Simulation summary

1. alpha-GeSe [Pnma], Cd on Ge's site: DD-RSH-CAM minimum Cd–Se interatomic distance in charge state 0 2.69 Å, off-center displacement of Cd (charge state 0) 0.45 Å, minimum Cd–Se interatomic distance in charge state -1 2.76 Å, off-center displacement of Cd (charge state -1) 0.43 Å, minimum Cd–Se interatomic distance in charge state -2 2.79 Å, off-center displacement of Cd (charge state -2) 0.48 Å